DFT results

harmonic transition-state theory on RPBE//rev-vdW-DF2 predicts that the reaction Ru(PhEt)* → Ru(cyclo[C(CHCH3)CHCHCHCHCH])* + H* on Ru(0001) (PhEt: ethylbenzene) (remark: an adsorbate's ring lies on the surface, and has nearly left its metal) has a log10 of the backward rate constant in site⁻¹ s⁻¹ at 300 °C and unit coverages of 7.1.
harmonic transition-state theory on RPBE//rev-vdW-DF2 predicts that the reaction Cu(C2H5)* + H* → Cu* + C2H6* on Al/Cu-terminated η2-CuAl(001) (axes b < c < a) has a log10 of the backward rate constant in site⁻¹ s⁻¹ at 300 °C and unit coverages of 2.9.
harmonic transition-state theory on optB88-vdW//rev-vdW-DF2 predicts that the reaction Ni(tmeda)(C2H5)Cl* → Ni(tmeda)Cl* + C2H5* on Al-terminated Ni2Al3(10-11) (tmeda: tetramethylethylenediamine) (remark: the same calculation in rev-vdW-DF2 missed its lab check on barriers) has a log10 of the backward rate constant in site⁻¹ s⁻¹ at 300 °C and unit coverages of -3.8.
harmonic transition-state theory on r²SCAN+rVV10//rev-vdW-DF2 gives HCOOH(a) → HCO(a) + OH(a) on fluorine-precovered molybdenum (321) at 10.8 F nm⁻² (1.11 nm² of surface per periodic cell) (remark: the same calculation in rev-vdW-DF2 missed its lab check on clean surfaces' barriers; the layer rearranges into a higher form than its reference, and a lower one may exist) a log10 of the backward rate constant in site⁻¹ s⁻¹ at 300 °C and unit coverages of -0.3.
harmonic transition-state theory on optB88-vdW//rev-vdW-DF2 gives Rh(CH3C(O)CHC(CH2)O)(CO)2(ads) → Rh(CO)2(ads) + CH3C(O)CHC(CH2)O(ads) on Rh(111) (remark: the same calculation in rev-vdW-DF2 missed its lab check on barriers; a ligand is bound by another atom than usual; DFT didn't follow the whole path) a log10 of the backward rate constant in site⁻¹ s⁻¹ at 300 °C and unit coverages of 9.1.
harmonic transition-state theory on r²SCAN+rVV10//rev-vdW-DF2 predicts that the reaction SiH2I2* → SiH2I* + I* on Co/Si-terminated CoSi(100) precovered with 1.9 (Cp) per nm² (1.56 nm² of surface per periodic cell) (remark: the same calculation in rev-vdW-DF2 missed its lab check on clean surfaces' barriers; the barrier may be too high, as the path starts above the reactants' lowest state; the slab's lower magnetic state isn't used) has a log10 of the backward rate constant in site⁻¹ s⁻¹ at 300 °C and unit coverages of 1.1 and a log10(sr) at 300 °C, with sr the reactive sticking coefficient without blocking by the layer of 0.0.
harmonic transition-state theory on rev-vdW-DF2 predicts that the reaction dmap* → CH3N(CH3)CH2C(CH3)O* + H* on Al/Ni-terminated NiAl(110) precovered with 6.4 O per nm² (0.94 nm² cell, dmap: 1-dimethylamino-2-propoxide) (remark: this method missed its lab check on clean surfaces' barriers; the surface itself rearranges; the layer rearranges into a higher form than its reference, and a lower one may exist; the barrier may be too high, as the path starts above the reactants' lowest state; the search may have missed a lower arrangement of the layer) has a log10 of the backward rate constant in site⁻¹ s⁻¹ at 300 °C and unit coverages of 8.4.
harmonic transition-state theory on rev-vdW-DF2 gives the reaction Ir(cyclo[CCHCHCHCH])(CO)2* → Ir(CO)2* + cyclo[CCHCHCHCH]* on Ir(100) (remark: this method missed its lab check on barriers) a log10 of the backward rate constant in site⁻¹ s⁻¹ at 300 °C and unit coverages of 10.5.
harmonic transition-state theory on RPBE//rev-vdW-DF2 gives SiHBr2(ads) → SiHBr(ads) + Br(ads) on hexagonal MoSi2(10-11) (Si termination) (remark: the surface itself rearranges; the path may not begin at the reactant's pose) a log10 of the backward rate constant in site⁻¹ s⁻¹ at 300 °C and unit coverages of 4.8.
harmonic transition-state theory on rev-vdW-DF2 predicts that the reaction Ru(tmm)(CO)3* → Ru(CO)3* + tmm* on Al/Ru-terminated RuAl(110) (tmm: trimethylenemethane) (remark: this method missed its lab check on barriers; DFT didn't follow the whole path) has a log10 of the backward rate constant in site⁻¹ s⁻¹ at 300 °C and unit coverages of 1.6 and a log10 of the fraction of gas-phase collisions with the surface that lead to reaction at 300 °C of 0.0.
harmonic transition-state theory on RPBE//rev-vdW-DF2 predicts that the reaction Ti(NH2)CpCl3* → TiCpCl3* + NH2* on N/Ti-terminated TiN(100) (remark: an adsorbed state has a lower form, perhaps behind a barrier) has a log10 of the backward rate constant in site⁻¹ s⁻¹ at 300 °C and unit coverages of 5.6.
harmonic transition-state theory on RPBE//rev-vdW-DF2 gives CHCHCHCHCCHCH(ads) → CHCHCCHCHCHC(ads) + H(ads) on NiSi(010) (Ni/Si termination, b < a < c) (remark: the surface itself rearranges) a log10 of the backward rate constant in site⁻¹ s⁻¹ at 300 °C and unit coverages of 1.3.
harmonic transition-state theory on r²SCAN+rVV10//rev-vdW-DF2 gives the reaction AlH3(N(CH3)3)* → AlH2(N(CH3)3)* + H* on Al/Cu-terminated θ-CuAl2(101) (remark: the same calculation in rev-vdW-DF2 missed its lab check on barriers; the path may not begin at the reactant's pose; it probably has a faster way to split) a log10 of the backward rate constant in site⁻¹ s⁻¹ at 300 °C and unit coverages of 8.2 and a log10 of the fraction of gas-phase collisions with the surface that lead to reaction at 300 °C of 0.0.
harmonic transition-state theory on optB88-vdW//rev-vdW-DF2 predicts that the dissociation of adsorbed SiH3Cl into adsorbed SiH3 and adsorbed Cl on the Si-terminated (011) surface of PtSi (b < a < c setting) precovered with 15.8 Si per nm² (1.58 nm² of surface per periodic cell) (remark: the same calculation in rev-vdW-DF2 missed its lab check on clean surfaces' barriers; the surface itself rearranges; the layer rearranges into a lower form than its reference; the search may have missed a lower arrangement of the layer) has a log10 of the backward rate constant in site⁻¹ s⁻¹ at 300 °C and unit coverages of -5.9.
harmonic transition-state theory on rev-vdW-DF2 predicts that bond scission in adsorbed SiFCH3 yielding SiCH3* + F* on the Si/Ti-terminated (131) plane of the C54 polymorph of TiSi2 (Miller indices for a < b < c) (remark: this method missed its lab check on barriers; no saddle, as the path falls straight to the products; a reactant or product has no intact minimum) has a log10 of the backward rate constant in site⁻¹ s⁻¹ at 300 °C and unit coverages of 7.8.
harmonic transition-state theory on optB88-vdW//rev-vdW-DF2 gives the reaction NbCp2* + H* → Nb(Cp)* + CpH* on Si-terminated NbSi2(10-12) (remark: the same calculation in rev-vdW-DF2 missed its lab check on barriers; a lower path, on which other bonds change too, may exist; the barrier may be far too high, as the path may not begin at the reactant's lowest pose; the path's real top is probably higher; only an estimate, as no saddle converged) a log10 of the backward rate constant in site⁻¹ s⁻¹ at 300 °C and unit coverages of -8.8.
harmonic transition-state theory on optB88-vdW//rev-vdW-DF2 gives the surface reaction Pt(CH3)(CO)2_ads → Pt(CH3)(CO)_ads + CO_ads over Pt(111) (remark: the same calculation in rev-vdW-DF2 missed its lab check on barriers) a log10 of the backward rate constant in site⁻¹ s⁻¹ at 300 °C and unit coverages of 9.1.
harmonic transition-state theory on optB88-vdW//rev-vdW-DF2 gives the reaction TaCp2N* → TaCpN* + (Cp)* on N-terminated ε-TaN(10-11) (remark: the same calculation in rev-vdW-DF2 missed its lab check on barriers) a log10 of the backward rate constant in site⁻¹ s⁻¹ at 300 °C and unit coverages of 4.8.
harmonic transition-state theory on RPBE//rev-vdW-DF2 gives the reaction AlH(CH3)2* → Al(CH3)2* + H* on Al-terminated γ-TiAl(110) precovered with 3.7 CH3CH(CH3)O per nm² (1.37 nm² cell) (remark: the layer rearranges into a higher form than its reference, and a lower one may exist; the search may have missed a lower arrangement of the layer; the barrier may be far too high, as the top wasn't joined to the reactant; no saddle, as the path falls straight to the products; further bonds break past the saddle) a log10 of the backward rate constant in site⁻¹ s⁻¹ at 300 °C and unit coverages of -0.6.
harmonic transition-state theory on rev-vdW-DF2 gives Cl atom transfer from adsorbed MoCl4 to the Si-terminated Mo5Si3(110) surface, leaving MoCl3* (remark: this method missed its lab check on barriers; the path may not begin at the reactant's pose; it probably has a faster way to split) a log10 of the backward rate constant in site⁻¹ s⁻¹ at 300 °C and unit coverages of 0.4 and a log10 of the fraction of gas-phase collisions with the surface that lead to reaction at 300 °C of 0.0.
harmonic transition-state theory on optB88-vdW//rev-vdW-DF2 predicts that Si2H6* dissociation to 2 SiH3* on Mo3Si(110) (Si-terminated) with a preadsorbed N(CH3)2 coverage of 3.7 nm⁻² (1.35 nm² of surface per periodic cell) (remark: the same calculation in rev-vdW-DF2 missed its lab check on clean surfaces' barriers; the layer rearranges into a higher form than its reference, and a lower one may exist; the search may have missed a lower arrangement of the layer) has a log10 of the backward rate constant in site⁻¹ s⁻¹ at 300 °C and unit coverages of 12.3 and a log10(sr) at 300 °C, with sr the reactive sticking coefficient without blocking by the layer of 0.0.
harmonic transition-state theory on RPBE//rev-vdW-DF2 gives the reaction SiH3Cl* → SiH2Cl* + H* on Si-terminated CoSi2(111) precovered with 1.8 PF3 per nm² (1.12 nm² cell) (remark: the saddle is mainly another motion than the bond's breaking; DFT didn't follow the whole path) a log10 of the backward rate constant in site⁻¹ s⁻¹ at 300 °C and unit coverages of 2.8.
harmonic transition-state theory on rev-vdW-DF2 predicts that the reaction NiCl2* + Si* → NiCl* + SiCl* on Si-terminated NiSi2(111) precovered with 15.6 Si per nm² (1.15 nm² cell) (remark: this method missed its lab check on clean surfaces' barriers; an adsorbed state may be short-lived; the surface itself rearranges; a lower path, on which other bonds change too, may exist; the path may rise further; only an estimate, as no saddle converged) has a log10 of the backward rate constant in site⁻¹ s⁻¹ at 300 °C and unit coverages of 4.4.
harmonic transition-state theory on RPBE//rev-vdW-DF2 gives loss of CH3 from surface-bound AlMe2Cp, with both fragments left adsorbed, on Al/Co-terminated CoAl(110) (remark: an adsorbate's ring lies on the surface, and has nearly left its metal; no saddle, as the path falls straight to the products) a log10 of the backward rate constant in site⁻¹ s⁻¹ at 300 °C and unit coverages of -0.1.
harmonic transition-state theory on RPBE//rev-vdW-DF2 gives the elementary reaction AlH2(Cp)* → AlH(Cp)* + H* at the Al/Ir-terminated (110) face of IrAl (remark: an adsorbate's ring lies on the surface, and has nearly left its metal; the saddle has no imaginary mode on a rigid slab) a log10 of the backward rate constant in site⁻¹ s⁻¹ at 300 °C and unit coverages of 10.7.
harmonic transition-state theory on optB88-vdW//rev-vdW-DF2 gives SiH2Cl2* → SiHCl2* + H* on Si-terminated IrSi(011) (b < a < c) with 8.9 Cl nm⁻² preadsorbed (1.57 nm² of surface per periodic cell) (remark: the same calculation in rev-vdW-DF2 missed its lab check on clean surfaces' barriers; the layer rearranges into a higher form than its reference, and a lower one may exist; an adsorbed state may be short-lived) a log10 of the backward rate constant in site⁻¹ s⁻¹ at 300 °C and unit coverages of 0.2.
harmonic transition-state theory on r²SCAN+rVV10//rev-vdW-DF2 gives HI(ads) → H(ads) + I(ads) on Al/Rh-terminated RhAl(110) with a preadsorbed P coverage of 7.9 nm⁻² (1.01 nm² of surface per periodic cell) (remark: the same calculation in rev-vdW-DF2 missed its lab check on clean surfaces' barriers; the surface itself rearranges; the layer rearranges into a lower form than its reference; the layer has a lower arrangement that the search missed; the search may have missed a lower arrangement of the layer; the products may have a lower form, or attract; no saddle, as the path falls straight to the products; may be too fast, as any rise to the separated fragments isn't counted; a reactant or product has no intact minimum) a log10 of the backward rate constant in site⁻¹ s⁻¹ at 300 °C and unit coverages of 9.6.
harmonic transition-state theory on RPBE//rev-vdW-DF2 predicts that cleavage of SiH3Cl* into SiH2Cl* and H* on CsCl-structured RuSi(110) with Ru/Si termination and 14.4 preadsorbed Si per nm² (0.97 nm² of surface per periodic cell) (remark: the surface itself rearranges) has a log10 of the backward rate constant in site⁻¹ s⁻¹ at 300 °C and unit coverages of 1.5.
harmonic transition-state theory on rev-vdW-DF2 predicts that the reaction Hf(NH2)(Cp)* + H* → Hf(NH2)* + CpH* on Hf/N-terminated HfN(100) (remark: this method missed its lab check on barriers; close to its periodic image, so may depend on the cell's size; only an estimate, as no saddle converged) has a log10 of the backward rate constant in site⁻¹ s⁻¹ at 300 °C and unit coverages of 11.7.
harmonic transition-state theory on r²SCAN+rVV10//rev-vdW-DF2 gives *Si3H8 + *Br → *SiH3SiH2SiH2 + *HBr on ScSi(010) (Sc/Si-terminated, cell axes c < a < b) (remark: the same calculation in rev-vdW-DF2 missed its lab check on barriers; an adsorbate has partly split; no saddle, and the path may rise further) a log10 of the backward rate constant in site⁻¹ s⁻¹ at 300 °C and unit coverages of 7.8.
harmonic transition-state theory on RPBE//rev-vdW-DF2 predicts that the reaction SiH2I2* → SiH2I* + I* on Si-terminated tetragonal WSi2(112) precovered with 14.5 Si per nm² (1.24 nm² cell) (remark: an adsorbed state may be short-lived; the barrier may be far too high, as the path may not begin at the reactant's lowest pose; the search may have missed a lower arrangement of the layer) has a log10 of the backward rate constant in site⁻¹ s⁻¹ at 300 °C and unit coverages of 0.3.
harmonic transition-state theory on rev-vdW-DF2 gives the reaction Ni(CH2CHCH2)(Cp)* → Ni(cyclo[CCHCHCHCH])(CH2CHCH2)* + H* on Ni(111) (remark: this method missed its lab check on barriers; an adsorbate's ring lies on the surface, and has nearly left its metal) a log10 of the backward rate constant in site⁻¹ s⁻¹ at 300 °C and unit coverages of -6.0.